First-principles data

crystal; space group; system; method; remark; result
NiCoRu4Ta2; P4/mmm, #123; -; AM05; -; density of states N(E) averaged over approximately EF ± 0.2 eV 1.045 states/eV per atom
FePdP; P4/nmm; -; r²SCAN; -; "density of states N(E) averaged over approximately EF ± 0.2 eV 0.574 states/eV per atom; largest local magnetic moment (spin contribution) 1.048 μB"
Ga6Al2Lu; P6/mmm, #191; -; r²SCAN-L; doubtful: the k-mesh, or the interpolation on it, may be too coarse; density of states N(E) averaged over approximately EF ± 0.2 eV 0.378 states/eV per atom
IrWO4; Cmmm, #65; biaxially strained by -1% in the (100) plane; r²SCAN; -; "density of states N(E) averaged over approximately EF ± 0.2 eV 0.226 states/eV per atom; strain-induced change in total energy 4.738 meV per atom; average in-plane normal stress (+ tensile, − compressive) -6.571 GPa"